Q: What does scalar-relativistic r2SCAN give for an isolated pair of neutral Mn and Cs atoms (lowest electronic state found, spin-unrestricted)?
A: The number of spin-up minus spin-down electrons with the atoms 0.3 Å apart is 0.00, the number of spin-up minus spin-down electrons with the atoms 0.35 Å apart is 2, the number of spin-up minus spin-down electrons with the atoms 0.4 Å apart is 2, the number of spin-up minus spin-down electrons with the atoms 0.45 Å apart is 0.00, the number of spin-up minus spin-down electrons with the atoms 0.5 Å apart is 0.00 and the number of spin-up minus spin-down electrons with the atoms 0.6 Å apart is 0.00.

Task: estimate the r2SCAN+rVV10 result for the band of the umbrella of BH3 bonded to Si (one mode per cell) at the reacting site after the step B2H6(g) → BH3* + BH3(g) (at an adatom and the nearest rest atom (bare Si and bare Si)) on clean Si(111)-2×2 with adatoms (A_cell = 1.5 nm²) (remark: the product may have lower forms).
Answer: ω_harm 957 cm-1 and harmonic freq. (deuterated, H → D) 746 cm-1

Task: estimate the r²SCAN result for a Zn atom (bonded to 4 O; 3.34 Å from the defect) at an O vacancy (charge +2; the missing O was bonded to 1 In and 2 Ga; nearest metals In at 2.0 Å, Ga at 2.6 Å, Ga at 2.7 Å, Zn at 3.1 Å and Zn at 3.3 Å) in a-InGaZnO (In:Ga:Zn = 2:1:1) (remark: such values missed their lab check; a learned potential made the glass).
Answer: nuclear quadrupole coupling constant C_Q of ⁶⁷Zn -33.4 MHz and electric field gradient asymmetry parameter 0.82

Q: What does LDA on PBEsol geometries give for randomly placed interstitial C atoms in NiAl in Pm-3m (2.8 per 100 lattice sites, begun on the site that a learned potential chose) (remark: the interstitials may not be on their most stable site; many interstitials left their starting site)?
A: The density of states at the Fermi level is 0.36 states/(eV atom).

Task: estimate the GGA-PBEsol result for Fe at the Ta position in θ-TaN (remark: not checked against measurements).
Answer: ΔE_f at a hydrostatic volume change ΔV/V_0 = -1.5% -114 meV, ΔE_f at a hydrostatic volume change ΔV/V_0 = +1.5% 102 meV, change in defect formation energy at -2% biaxial strain in the (001) plane -149 meV, change in defect formation energy at +2% biaxial strain in the (001) plane 61 meV, formation energy change ΔE_form (uniaxial stress ∥ [100], -1% strain) -18 meV and formation energy change ΔE_form (uniaxial stress ∥ [100], +1% strain) 19 meV

Q: What does HSE06 ΔSCF on r2SCAN geometries give for Y on Ti's site next to interstitial H in anatase TiO2 in I41/amd (charge 0, atom: O with 2 Ti at 1.91 to 1.92 Å and 1 Y at 2.24 Å, 2.2 Å from the defect) (remark: such values missed their lab check)?
A: The O 1s XPS chemical shift relative to the defect-free host is -0.32 eV.

Task: estimate the optB88-vdW//r2SCAN+rVV10 result for the reaction RuO4 → RuO3* + O* at a full inhibitor layer of (dimethylamino)trimethylsilane (bound by SiMe3(NMe2) → SiC5H14N* + ½ H2; 1.9 per nm²) on Ru (0001), bare (slab cell with a surface area of 1.57 nm²) (remark: not checked against measurements; from a constrained structure, not a true saddle; the inhibitors move aside, over an unknown barrier).
Answer: apparent activation energy relative to the separated reactants -3.96 eV and ΔE‡ shift of the TS level by the inhibitor (inhibited − uninhibited, best site on each) 0.60 eV

Task: estimate the rev-vdW-DF2//r2SCAN+rVV10 result for 1,2,4-triazole adsorbed on amorphous SiO2 with 2.1 OSiMe3 and 2.1 OH per nm² (non-dissociative adsorption, θ = 0.69 nm⁻²) (remark: not checked against measurements; distant slab atoms move, so it may depend on the cell's size; one small patch, and a learned potential made the glass; the surface is metastable, as it has a lower form).
Answer: adsorption energy, defined as E(adsorbate/surface) − E(surface) − E(free adsorbate) -0.74 eV

Q: What does r²SCAN give for a Zn atom (neighbours O at 1.92, 1.96 and 1.99 Å; H at 1.69 Å; nearest metal Ga at 2.91 Å; 1.69 Å from the defect) at an O vacancy holding one H (charge -1; as H on metal; the missing O was bonded to 1 Ga and 3 Zn; nearest metals Zn at 1.7 Å, Zn at 1.8 Å, Zn at 2.3 Å, Ga at 2.8 Å and In at 3.5 Å) in a-InGaZnO (In:Ga:Zn = 1:2:1) (remark: such values missed their lab check; a learned potential made the glass; metals trap two of the electrons, and in HSE06 such forms are almost never as stable as charge +1)?
A: The nuclear quadrupole coupling constant C_Q of ⁶⁷Zn is 18.7 MHz and the electric field gradient asymmetry parameter is 0.69.

Q: What does ωB97M-V/C-PCM//B3LYP-D4 give for the Si-N cleavage reaction in silicon nitride wet etching by aqueous NH2O⁻ (model cluster SiF3-N(SiH3)2) (associative attack at 1 molar etchant, with 3 more water molecules included explicitly) (remark: this method missed its lab check; the change with temperature is unreliable; rough, as its top isn't a saddle; ωB97M-V's Si-N barriers are far below those from measured etch rates)?
A: The base-10 logarithm of the per-bond Eyring rate in s⁻¹ at 80 °C and an etchant concentration of 1 mol L⁻¹ is -39.0.

Task: estimate the PBEsol (partly with r2SCAN force constants) + T-matrix and Boltzmann transport result for F at the C position in 4H-SiC in P63mc, #186 (4H structure, off-center F_C(h) with charge +1 at 1 × 10²⁰ cm⁻³, phonon scattering by carriers excluded, direction-averaged) (remark: the same calculation in r2SCAN missed its lab check on dopants that give free carriers; the defect's scattering is probably a little low; from a small supercell, whose images affect the defect strongly; rough, as an atom is too loosely held to be harmonic).
Answer: κ_ph at 300 K for a 20 nm phonon-boundary scattering length 23.8 W/(m K), κ_ph at 300 K for a 100 nm phonon-boundary scattering length 46.7 W/(m K) and κ_ph at 300 K for a 1000 nm phonon-boundary scattering length 70.9 W/(m K)

Task: estimate the HSE06 ΔSCF result for a Hf atom (bonded to 6 O at 1.94 to 2.20 Å; 2.1 Å from the defect's centre; 1.2 Å into the monoclinic HfO2 from the interface) at an O vacancy with added 2 H (charge +4; 1.6 Å into the monoclinic HfO2 from the interface) in a stack of HfO2 (monoclinic, (001) orientation) on SiO2 (amorphous) (remark: atoms' shifts narrowly missed their lab check; one small model of the interface; the passivant doesn't stay bonded at the defect; the frozen core made Hf's shifts 21% too large in test molecules).
Answer: Hf 4f BE shift vs. the mean BE inside defect-free m-HfO2 2.44 eV

Q: What does r²SCAN give for tetragonal YCo2Si2 in I4/mmm, #139 (remark: not checked against measurements)?
A: The electron-phonon coupling parameter is 0.171, the λ_tr along the a axis is 0.191, the c-axis transport electron–phonon coupling constant is 0.197 and the Allen-Dynes logarithmic average phonon frequency is 26.8 meV.

Task: estimate the r2SCAN+rVV10 result for w-ZnSe with a 180° domain wall on (10-10) (zigzag IDB*, -3% biaxial strain in the c-plane) (remark: this method missed its lab check).
Answer: expansion perpendicular to the domain wall 7 pm

Task: estimate the HSE result for O at the As position in GaAs (charge 0, spin 1/2, about C3v symmetry, nucleus: Ga with 3 As at 2.46 Å, with the most spin) (remark: this charge is never the stable one; the isotropic part lacks core polarization).
Answer: isotropic hyperfine parameter a(⁶⁹Ga) 1721 MHz and ⁶⁹Ga anisotropic hyperfine parameter b (A∥ = a + 2b) 75.3 MHz

Task: estimate the ωB97M-V/C-PCM//B3LYP-D4 result for the aqueous cleavage of the Si-Cl bond of SiCl(OH)2-Cl by F⁻ (3 further explicit waters, etchant at 1 mol/L, associative path) (remark: this method missed its lab check).
Answer: Gibbs free energy barrier at 25 °C (largest rise from the reactants or any preceding minimum) 26.8 kJ mol⁻¹ and base-10 logarithm of the per-bond Eyring rate in s⁻¹ at 25 °C and an etchant concentration of 1 mol L⁻¹ 8.1

Q: What does ωB97M-V//ωB97X-D3(BJ) give for gaseous In(NHMe)2 (name: bis(methylamido)indium) (remark: not checked against measurements)?
A: The adiabatic ionization energy (AIE) is 6.43 eV.

Q: What does HSE06 on r2SCAN geometries give for a Ga atom (bonded to 4 O; 3.89 Å from the defect) at an O vacancy holding one H (charge +1; as H on metal; the missing O was bonded to 2 In and 2 Zn; nearest metals Zn at 2.0 Å, In at 2.2 Å, Zn at 2.2 Å, In at 2.3 Å and Ga at 3.7 Å) in amorphous In-Ga-Zn oxide (In:Ga:Zn = 5:1:6) (remark: such values missed their lab check; a learned potential made the glass)?
A: The quadrupole interaction constant C_Q of the ⁷¹Ga nucleus is 19.5 MHz.

Q: What does HSE give for the vacancy-Si pair (Va_P–Si_Ga) in GaP (lowest formation energy configuration for each q) (remark: the pair may not be bound; not checked against measurements)?
A: The change in charged-state formation energy at E_F = VBM, q = +2, hydrostatic ΔV/V = -1.5% is 9 meV, the change in charged-state formation energy at E_F = VBM, q = +2, hydrostatic ΔV/V = +1.5% is -24 meV, the ΔE_f at -2% biaxial strain in the (001) plane, lowest-energy defect orientation, q = +2, E_F = E_VBM is 127 meV, the ΔE_f at +2% biaxial strain in the (001) plane, lowest-energy defect orientation, q = +2, E_F = E_VBM is 201 meV, the formation energy at -1% strain under [110] uniaxial stress relative to the unstrained crystal, charge state +2, energetically most favourable orientation, Fermi level at the valence band maximum is 118 meV and the formation energy at +1% strain under [110] uniaxial stress relative to the unstrained crystal, charge state +2, energetically most favourable orientation, Fermi level at the valence band maximum is 50 meV.

Q: What does RPBE on r2SCAN geometries give for slip by 1/3[-12-10] on (10-10) in Os in P63/mmc (remark: not checked against measurements)?
A: The γ_us (normal relaxation only) is 1437 mJ/m².

Q: What does ωB97M-V/SMD//B3LYP-D4 give for the first intermediate in the aqueous cleavage of the Si-O bond of SiH3-OH by HF2⁻ (3 further explicit waters, etchant at 1 mol/L, associative path; at this point: adduct)?
A: The WBI of the Si–O bond to the leaving group is 0.43, the IAO-derived charge of the silicon center is 1.06 e, the leaving-oxygen IAO charge is -0.80 e and the Wiberg bond index (WBI) for the new Si-F bond is 0.43.

Task: estimate the r2SCAN+rVV10 result for wurtzite AlN with B on 12.5% of the cation sites and Gd on 12.5% of the cation sites (stress-free, one quasi-random Al36B6Gd6N48 cell).
Answer: c-axis longitudinal speed of sound under open-circuit conditions 8.62 km/s

Q: What does rev-vdW-DF2 give for CH3C(O)CHCHCHC* + O* -> CH2C(O)CHCHCHC* + OH* on Rh (211) (remark: the barrier may be too low, as DFT didn't follow the whole path)?
A: The d(C–H) at the transition state for the bond being cleaved is 1.44 Å, the H-O bond length in the transition state (forming bond) is 1.19 Å, the abs(ν_imag) at the TS, rigid slab is 1157 cm-1, the net atomic Bader charges summed over the adsorbate in the transition state is -1.34 e and the zero-point energy correction to the forward activation energy is -0.14 eV.

Task: estimate the r2SCAN+rVV10 result for AbA-BcB-AbA-CaC-AcA-stacked 5-layer MoS2 (sites labeled bottom to top, uppercase for anions and lowercase for cations) (remark: not checked against measurements).
Answer: vacuum-aligned VBM at Γ (upper-side vacuum) -5.449 eV, layer-projected weight of the valence band maximum (VBM) on layer 1 from the bottom 10 %, layer-projected weight of the valence band maximum (VBM) on layer 2 from the bottom 42 %, layer-projected weight of the valence band maximum (VBM) on layer 3 from the bottom 35 %, layer-projected weight of the valence band maximum (VBM) on layer 4 from the bottom 12 % and layer-projected weight of the valence band maximum (VBM) on layer 5 from the bottom 1 %